aqueous reaction Si(OH)2(OSiH3)(CH=CH2) + H2O → Si(OH)3(CH=CH2) + SiH3(OH), undissociated molecules at 1 mol/L in pure water, no explicit solvent by LC-ωPBE-D3(BJ)/SMD//B3LYP-D4 (remark: checked against only a few measurements) -> Gibbs free energy change for the reaction at 25 °C 7.7 kJ mol⁻¹
amorphous phase of GeO2, reaction Ge-O + HF → Ge-F + H-O of one molecule with one Ge-O bond, at one 1.76 Å bond picked as typical, with the attacked Ge bonded to O at 1.74, O at 1.76, O at 1.76 and O at 1.77 Å, and the leaving O to 2 Ge at an angle of 126° to the bond by r²SCAN+rVV10 (remark: this method missed its lab check on reaction energies; a learned potential made the glass; the attacked bond doesn't fully break) -> energy of the product minus that of the free molecule plus the empty glass -0.11 eV